{"formula": "CdGeAsP", "sg": "I212121", "case": "In on Cd's site", "xc": "hybrid DFT (HSE06)", "(+1/0) donor level above the valence band [eV]": 1.05, "(+1/0) donor level below the conduction band [eV]": 0.00}
{"formula": "AlSiP₃", "sg": "Pnma", "case": "(001) surface, terminated by 2 P, with P beneath", "xc": "DFT (r2SCAN)", "directionally averaged tensile surface stress [N/m]": 1.0}
{"formula": "VCoSi", "sg": "Pnma", "case": "(001) surface, V-terminated, with Si beneath", "xc": "DFT (r2SCAN)", "workfunction [eV]": 3.9}
{"formula": "Y₄Ge₃", "sg": "I4̄3d", "case": "(100) surface, terminated by half a plane of Y, with Ge beneath and, on the other side, terminated by half a plane of Y, with 2 Ge beneath", "xc": "DFT (r2SCAN)", "averaged surface energy E_surf [J m⁻²]": 1.27, "isotropic part of the mean tensile surface stress [N/m]": 0.6}
{"formula": "Ca2Sb2S5", "sg": "P21/c", "case": "interstitial Sb, in the growth that favours it most", "xc": "r²SCAN+rVV10 with HSE06 band edges", "remark": "further charges may be stable", "formation energy E_f of the defect with charge +3 for a Fermi level at the top of the valence band [eV]": -0.39, "formation energy E_f of the defect with charge +2 for a Fermi level at the top of the valence band [eV]": -0.21, "formation energy E_f of the defect with charge +1 for a Fermi level at the top of the valence band [eV]": 0.92, "formation energy E_f of the defect with charge 0 for a Fermi level at the top of the valence band [eV]": 2.30, "formation energy E_f of the defect with charge -1 for a Fermi level at the top of the valence band [eV]": 3.99}
{"formula": "Cs₂RbYF₆", "sg": "Fm3̄m", "case": "(210) surface, F-terminated, with 2 Cs beneath, from the bulk band edges", "xc": "DFT (r2SCAN)", "E_vac − E_CBM [eV]": 0.3}
{"formula": "chalcopyrite silver gallium telluride", "case": "interstitial Ag, in the growth limit that most favours this defect", "xc": "r²SCAN+rVV10 with HSE06 band edges", "defect formation energy with E_F halfway between the VBM and CBM [eV]": 0.96}
{"formula": "Ag₂HgGeS₄", "sg": "Pc", "case": "Fe replacing Ge, in the growth limit that most favours this defect", "xc": "r²SCAN with HSE06 band edges", "remark": "further charges may be stable", "formation energy E_f of the defect with charge -1 for a Fermi level at the top of the valence band [eV]": 1.53, "formation energy E_f of the defect with charge -2 for a Fermi level at the top of the valence band [eV]": 3.51}
{"formula": "Sc₂CuAu", "sg": "Fm3̄m", "case": "(110) surface, Sc₂CuAu-terminated, with Sc₂CuAu beneath", "xc": "DFT (r2SCAN)", "shift of the outer Sc atoms toward the vacuum, relative to the slab midplane [Å]": 0.07, "shift of the outer Cu atoms toward the vacuum, relative to the slab midplane [Å]": -0.25, "shift of the outer Au atoms toward the vacuum, relative to the slab midplane [Å]": -0.22}
{"formula": "Gd₂Au₂Sn", "sg": "P4/mbm", "case": "(201) surface, Au-terminated, with Gd beneath", "xc": "DFT (r2SCAN)", "workfunction [eV]": 3.5}
{"formula": "HgZnS₂", "sg": "Cm", "case": "La replacing Hg, site at 0.24 0 0.73, multiplicity 2, Wyckoff letter a", "xc": "DD-RSH-CAM", "(+1/0) donor level above the valence band [eV]": 1.91, "(+1/0) donor level below the conduction band [eV]": 0.00}
{"formula": "ScVTe2O8", "sg": "P21/c", "measured": "density = 4.742 g/cm³ (calculated from unit cell)", "xc": "r²SCAN+rVV10", "energy above the convex hull [meV atom⁻¹]": 0.0, "atomization energy per atom [eV/atom]": 5.24, "density [g/cm³]": 4.87, "E_form (SOC) [eV/atom]": -2.149}
{"formula": "wurtzite gallium phosphide", "sg": "P6₃mc", "case": "vacancy on the P sublattice", "xc": "r²SCAN with HSE06 band edges", "remark": "further charges may be stable", "(+1/−1) transition level above the valence band [eV]": 1.03, "(+1/−1) transition level below the conduction band [eV]": 1.13, "(−1/−3) transition level above the valence band [eV]": 1.54, "(−1/−3) transition level below the conduction band [eV]": 0.62}
{"formula": "monoclinic zirconia", "case": "migration of the Si_Zr–V_Zr pair, q=-4", "xc": "hybrid DFT (HSE06)", "remark": "In earlier runs, with structures that HSE06 relaxed itself, its barrier was 4.60 eV, so r2SCAN's may not suit this or the later methods; this method missed its lab check", "migration barrier in the (0 1 1̄) plane [eV]": 4.87}
{"formula": "Mg₂MnTe₃", "sg": "Cc", "case": "(010) surface, Mg₂Te₂-terminated, with MgMnTe₂ beneath, from the bulk band edges", "xc": "r²SCAN+rVV10", "E_vac − E_CBM [eV]": 3.4}
{"formula": "α-quartz SiO2", "sg": "P3221", "case": "C on Si's site next to Sn on Si's site", "xc": "hybrid DFT (HSE06)", "remark": "shallow levels aren't counted", "highest thermodynamically stable charge state [e]": 1}
{"formula": "olivine-type Mg₂SiSe₄", "case": "H interstitial defect", "xc": "DD-RSH-CAM", "(+1/−1) transition level above the valence band [eV]": 2.05, "(+1/−1) transition level below the conduction band [eV]": 1.52}
{"formula": "Ca₂Ru₃O₈", "sg": "C2/m", "case": "(110) surface, O-terminated, with O and Ca beneath", "xc": "DFT (r2SCAN)", "surface formation energy [J m⁻²]": 1.1}
{"formula": "SbAsO₄", "sg": "P2₁/m", "case": "(001) surface, Sb-terminated, with 2 O beneath", "xc": "r²SCAN+rVV10", "cleavage energy per unit area [meV/Å^2]": 32.7, "directionally averaged tensile surface stress [N/m]": 0.0}
{"formula": "2-MnP4", "sg": "P-1", "case": "(10-1) surface, ending in P over P and Mn", "xc": "DFT (r2SCAN)", "directionally averaged tensile surface stress [N/m]": 2.4}
{"formula": "Mo₂AlC", "sg": "R3m", "case": "(011̄2) surface, Mo-terminated, with C, Mo and Al beneath", "xc": "DFT (r2SCAN)", "workfunction [eV]": 4.0}
{"formula": "Ba₂IrO₅", "sg": "Pnma", "xc": "DFT (r2SCAN)", "volume [Å3/atom]": 15}
{"formula": "Bi2Al4O9", "sg": "Pbam", "case": "O vacancy, site 4g at 0.14 0.07 0, in the growth that favours it most", "xc": "r²SCAN with HSE06 band edges", "remark": "further charges may be stable", "defect formation energy with E_F halfway between the VBM and CBM [eV]": 1.70}
{"formula": "C₂H₃CuN₄", "sg": "P2₁/c", "xc": "hybrid DFT (HSE06)", "theoretical E_g (1L) [eV]": 3.92}